Simulation summary

* TlKTe₅ [Cm, #8], point defect Cs_K, substituted fraction x = 1/4: r2SCAN calculated largest eigenvalue gap in the neighborhood of the Fermi level 0.267 eV, calculated electronic gap between occupied and empty levels 0.267 eV
* Sn₂Hf₂S₇Se [Pm, #6], point defect Se_Sn× (next to 6 S), calculated in a cell of 24 atoms: LDA calculated electronic gap between occupied and empty levels 0.064 eV
* Nb₂TaHfS₈ [C2/m, #12]: rVV10 DOS within ~0.4 eV of EF 0.393 states/eV per atom
* ordered Sn₀.₂₅Si₀.₇₅ [Pmmn, #59]: HSE06 cell length a 4.031 angstrom, lattice constant b 8.075 angstrom, c 5.735 angstrom, mass density 3.611 g cm⁻³, mean NN distance 2.401 angstrom, minimum pair distance r_min (H atoms omitted) 2.349 angstrom
* MnFe4 [R-3m], (0001) surface, 12.1 Å film: PBEsol DOS within ~0.2 eV of EF 1.202 states/eV per atom, spin polarisation in the vicinity of the Fermi level 24.81 %, maximum site-projected spin moment 2.640 μB
* GeTe (germanium telluride), 2D sheet: r2SCAN ionization potential 4.50 eV
* Al₃Co₆NbTi₂ [Pmm2, #25], point defect Mg_Ti (next to 4 Al and 8 Co), substituted fraction x = 1/8: r2SCAN DOS within ~0.4 eV of EF 0.637 states/eV per atom
* SnRuMnTi [F-43m, #216], (110) slab, 4.3 Å thick: MVS (remark: doubtful) work function Φ 4.24 eV
* Zn₄RuY [F-43m, #216], point defect Y_Zn×, relative to the pure elements, supercell of 24 atoms: r2SCAN formation enthalpy 1.84 eV
* YAgPd6O8 [Pm-3], F substituting for O, 1 in 16: PBEsol substitution energy 0.18 eV
* Ga₂Mg₆Sr [P4/mmm, #123], point defect Va_Mg× (site 3 of 3), calculated in a cell of 36 atoms: r2SCAN DOS within ~0.4 eV of EF 0.394 states/eV per atom
* In₂CuNb [P4/mmm, #123]: r2SCAN cell length a 4.236 angstrom, c 4.010 angstrom
* AlGa₂Mg₃, film with its surfaces parallel to the (010) planes, t_film ≈ 7 Å, surface ∥ parent {001}_tet, Cd replacing the outermost Mg: PBEsol (remark: doubtful) work function Φ 4.24 eV
* Ag₅Pt₅Sr₂ [Pmmm, #47], point defect Au_Pt (next to 5 Ag and 3 Pt), substituted fraction x = 1/10: PBEsol DOS within ~0.4 eV of EF 0.376 states/eV per atom
* LaNbO₄ (lanthanum niobate) [P2/c, #13], point defect Va_La×, calculated in a cell of 24 atoms: PBEsol total spin magnetic moment of the cell 3 μB, maximum site-projected spin moment 0.476 μB
* ScMoO2 [R-3m], (10-10) surface, 4.4 Å film: r2SCAN (remark: doubtful) DOS within ~0.2 eV of EF 0.258 states/eV per atom